DFT results

Within rVV10, Sn$_{2}$PtS$_{3}$Se$_{3}$ (P3m1, trigonal) (-1.2% uniaxial strain along [0001]) (remark: without LO-TO splitting) is found to have a highest-frequency Γ mode without LO–TO splitting of 300 cm^-1.